| crystal | symmetry | case | method | remark | result |
|---|---|---|---|---|---|
| V5Se4 | I4/m | - | HSE12s | - | DOS within ~0.4 eV of E_F 0.415 states/eV per atom |
| MnV2B4 | Imm2, No. 44 | - | BEEF-vdW | - | DOS within ~0.4 eV of E_F 0.483 states/eV per atom; degree of spin polarisation around E_F 15.09 %; highest spin moment of any atom 1.959 μ_B |
| Ca2Au3InGa4 | P-4m2, No. 115 | - | HISS | - | DOS within ~0.4 eV of E_F 0.348 states/eV per atom |
| Sc2Ru4GaAl | P4/mmm | neutral Ru-on-Sc antisite (site 1 of 2), 32-atom cell | DFT (r2SCAN) | - | DOS within ~0.4 eV of E_F 1.016 states/eV per atom |
| TiPt5P | P4/mmm, No. 123 | neutral native Ti interstitial (Ti_{i}), 28-atom cell | DFT-PBEsol | - | DOS within ~0.4 eV of E_F 0.849 states/eV per atom |
| La2Ag4ZnAl3 | C222, No. 21 | - | r2SCAN+D3(BJ)-ATM+SOC | - | DOS within ~0.4 eV of E_F 0.626 states/eV per atom |
| MgLa2Pd3As4 | C222, No. 21 | Pd-site Zn (Zn_{Pd}) (4-fold site), 1 in 9 | hybrid DFT (HSE06) | - | DOS within ~0.4 eV of E_F 0.189 states/eV per atom |
| SrRh2B2N | I4/mmm, No. 139 | Sr-site Ca (Ca_{Sr}), 1 in 5 | DFT (r2SCAN) | - | DOS within ~0.4 eV of E_F 0.254 states/eV per atom |
| RhAuP2O8 | C2/m | - | BEEF-vdW | - | DOS within ~0.4 eV of E_F 0.430 states/eV per atom |
| Pd8AuSn6 | R-3, No. 148 | neutral native Pd interstitial (Pd_{i}), 30-atom cell | r2SCAN+SOC | - | DOS within ~0.4 eV of E_F 0.366 states/eV per atom |
| ordered Sn0.4375Ge0.125Si0.4375 | P2, No. 3 | neutral Sn vacancy (V_{Sn}) (site 1 of 5), 32-atom cell | OFR2 | doubtful: a label or description may not fit the structure that was computed | DOS within ~0.4 eV of E_F 0.182 states/eV per atom |
| V2CoNi2Si4 | P3m1, No. 156 | - | DFT (r2SCAN) | - | DOS within ~0.4 eV of E_F 0.479 states/eV per atom; degree of spin polarisation around E_F 29.81 %; highest spin moment of any atom 0.736 μ_B |
| La2O | P4/mmm, No. 123 | neutral H in an interstitial position (H_{i}), 24-atom cell | r2SCAN+rVV10 | - | DOS within ~0.4 eV of E_F 0.810 states/eV per atom |
| HfNb2Mo3 | P4/mmm, No. 123 | Nb-site Ta (Ta_{Nb}), 1 in 8 | DFT (r2SCAN) | - | DOS within ~0.4 eV of E_F 1.018 states/eV per atom |
| SrCaAuAl | Amm2, No. 38 | - | DFT (r2SCAN) | - | DOS within ~0.4 eV of E_F 0.731 states/eV per atom |
| CuCd6InO8 | P-42m | Ga substituting for Cd (site 3 of 3), 1 in 12 | DFT (r2SCAN) | - | DOS within ~0.4 eV of E_F 0.207 states/eV per atom; net spin magnetization integrated over the cell 0.115 μ_B; highest spin moment of any atom 0.068 μ_B |